Computed values

[BEEF-vdW] trigonal Al3GaN2P2 (space group P3m1), Ga-site In (In_Ga), 1 in 4: theoretical occupied-unoccupied gap = 0.000 eV
[DFT (PBEsol)] orthorhombic AgNaO (space group Cmme), Ag-site Co (Co_Ag), 1 in 8: theoretical occupied-unoccupied gap = 0.401 eV
[DFT (PBEsol)] CoSO4 (space group Pnma), neutral S vacancy, 48-atom cell (remark: not the ground state): theoretical occupied-unoccupied gap = 0.000 eV
[evGW0@r2SCAN] wurtzite AlN (space group P63mc), Pt substituting for Al, 1 in 36: theoretical occupied-unoccupied gap = 2.360 eV
[HSE06 hybrid DFT] tetragonal CuF4Sr (space group I4/mcm), F-site Cl (Cl_F), 1 in 16: theoretical occupied-unoccupied gap = 4.630 eV, total spin moment per cell = 4 μ_B, largest on-site spin moment = 0.832 μ_B
[WC] Ga4As3Sb (space group P1), Si substituting for Ga (site 8 of 8), 1 in 16: theoretical occupied-unoccupied gap = 0.000 eV
[HSE06 hybrid DFT] Ga7N4P3 (space group R3m), Si substituting for P (site 2 of 3), 16.7% Si: theoretical occupied-unoccupied gap = 0.000 eV
[DFT-LDA] chalcopyrite-type GeP2Zn, Zn-site Rh (Rh_Zn), 25% Rh: theoretical occupied-unoccupied gap = 0.000 eV
[HSE06 hybrid DFT] trigonal As4Au2Ba3Zn2 (space group P-3m1): theoretical occupied-unoccupied gap = 0.068 eV
[r2SCAN-L] CaAsP2 (space group P-1): theoretical occupied-unoccupied gap = 0.049 eV
[r2SCAN+D3(BJ)+SOC] monoclinic C2Ge2Si3Sn (space group C2), neutral vacancy on the Si sublattice (V_Si) (site 2 of 2), 32-atom cell: theoretical occupied-unoccupied gap = 0.000 eV
[r2SCAN meta-GGA] orthorhombic ordered Sn0.0625Ge0.9375 (space group Amm2): theoretical occupied-unoccupied gap = 0.090 eV